At the WC level, MgYNi₄ (F-43m, #216) shows a density of electronic states g(E) within roughly 0.2 eV on either side of the Fermi level of 0.855 states/eV per atom.
At the HSE06 level, PtCoGeSi (Pmn2₁, #31) shows a density of electronic states g(E) within roughly 0.2 eV on either side of the Fermi level of 0.113 states/eV per atom.
At the BLYP level, PbVO2H (P4/mmm) (remark: not the ground state) shows a density of electronic states g(E) within roughly 0.2 eV on either side of the Fermi level of 0.535 states/eV per atom, a DOS spin polarization near EF of 82.98 % and a maximum local spin moment of 1.738 μB.
At the LDA level, HfZrCuZn (P4mm, #99) (using the HfZrPdZn cell parameters) shows a density of electronic states g(E) within roughly 0.2 eV on either side of the Fermi level of 1.166 states/eV per atom and a mean Fermi speed of 2.033 10⁵ m/s.
At the r²SCAN+rVV10 level, NiZn2Al6 (P-62m) shows a density of electronic states g(E) within roughly 0.2 eV on either side of the Fermi level of 0.282 states/eV per atom.
At the optB88-vdW level, Co₂Fe₃ (C2/m, #12) (biaxial ε∥ = +1.2%, (001) plane) shows a density of electronic states g(E) within roughly 0.2 eV on either side of the Fermi level of 0.837 states/eV per atom, a DOS spin polarization near EF of -61.42 % and a maximum local spin moment of 2.563 μB.
According to vdW-DF-cx, BaCa₂Zn (P4/mmm, #123) has a density of electronic states g(E) within roughly 0.2 eV on either side of the Fermi level of 1.093 states/eV per atom and a mean Fermi speed of 2.785 10⁵ m/s.
According to WC, Sc₂Te₃ (scandium(III) telluride) (C2/c, #15) (under an applied pressure of 4 GPa) has a density of electronic states g(E) within roughly 0.2 eV on either side of the Fermi level of 0.095 states/eV per atom.